With DFT (PBEsol), we obtain for orthorhombic Y2Mn2IrRuGe4 in C222, orthorhombic a mixing energy relative to YMnRuGe2 and YMnIrGe2 in the I-4m2 structure of -6.146 meV atom⁻¹, a Poisson's ratio (Hill) of 0.295, a polycrystalline P-wave velocity of 5.179 km/s, a transverse acoustic velocity v_T in polycrystalline form of 2.792 km/s and an elastic Debye temperature θ_D of 362.1 K.